First-principles data

| crystal | space group | theory | remark | energy of formation [eV per atom] |
|---|---|---|---|---|
| yttrium scandium nitride (YSc₄N₅) | R3̄m | LDA | doubtful: it includes the strain energy of another functional's geometry | -2.23 |
| lead cadmium beryllium selenide (Pb₂CdBeSe₄) | P3m1 | PET-OMat-S (machine-learned potential) | - | -0.43 |